DFT results

formula; space group; system; functional; remark; result
Ga4AlN3P2; C2; -; HSE06; -; electron effective mass 0.18 m_e
CaPtPdIn; F-43m; (110)-oriented surface, 4.7 Å slab; rev-vdW-DF2; doubtful; density of states within about 0.2 eV of the Fermi level 0.332 states/eV per atom
ordered In0.5Al0.5P0.5As0.5; Pmm2; neutral aluminum vacancy defect (Vac_Al) (next to 4 As), 32 atoms per supercell; PBEsol; doubtful; net spin moment of the cell 0.924 μB
V4Au2CN; P-3m1; (10-10)-oriented surface, 12.6 Å slab; PBEsol; -; surface energy 2.74 J/m2